Calculations on Hf2Co3Al [P-3m1] (double counting: fixed, kelvin: 600) with r²SCAN+DMFT at 600 K with a fixed double counting, paramagnetic yield an E_g (DMFT, paramagnetic) of 0.0 eV.

Calculations on TiRuTeO7 [Pmn21] with r²SCAN+rVV10 yield a crystallographic density D_x of 5.14 g/cm3, an E_hull (compound itself excluded from the hull) of 189 meV atom⁻¹, an E_coh of 5.01 eV atom⁻¹ and a N(E_F) of 0.11 per eV per atom.

Calculations on WReFe2Pt4 [P4/mmm] with r2SCAN meta-GGA yield a modulus of rigidity of 123 GPa and a Young's modulus of 320 GPa.

With r²SCAN+rVV10, we obtain for Zr(CN2)2 [P4/nbm] a net magnetic moment μ of 0.00 μB per atom.